DFT results

We ran HSE06 on rhombohedral AlAsIn4P4 [No. 160] ((11-20) in-plane biaxial strain of +1%) and found that its calculated smallest direct gap is 1.181 eV, its energy relative to the unstrained cell is 2.181 meV/atom and its mean in-plane stress, positive in tension is 1.399 GPa.
When Sr2HfPtO6 [Fm-3m] (at 2.5 GPa) is calculated with HSE06, the lattice constant a is 7.994 Å, the density is 8.384 g/cm³, the mean distance to the nearest neighbour is 2.150 Å, the shortest distance from O to its first shell of neighbours is 1.975 Å, the longest distance from O to its first shell of neighbours is 2.022 Å and the change in volume is -1.264 %.
We ran HSE06 on wurtzite tin carbide and found that its calculated smallest direct gap is 1.796 eV.
We ran r2SCAN on NaLiRaSnSe4 [I-4] (-0.8% biaxial strain in the (001) plane) and found that its volume is 29.2 Å³ per atom.
When cubic C2N4Si [No. 224] is calculated with PBEsol, the volume is 21.2 Å³ per atom.
When Ca6SO2Br6 [P-31m] is calculated with SevenNet-l3i5+D3(BJ) (machine-learned potential), the elastic constant C44 is 5.00 GPa and the Poisson's ratio (Hill average) is 0.289.
We ran r2SCAN on rhombohedral C4Ge3Pb2Si5 [No. 160] (under an applied pressure of 1 GPa) and found that its lattice constant a is 3.221 Å, its lattice constant c is 79.30 Å, its density is 5.737 g/cm³ and its mean distance to the nearest neighbour is 2.113 Å.
When tetragonal CoTa2 [No. 140] (under uniaxial strain of -3% in the [110] direction) is calculated with r2SCAN, the energy relative to the unstrained cell is 7.700 meV/atom and the uniaxial stress, positive in tension is -4.945 GPa.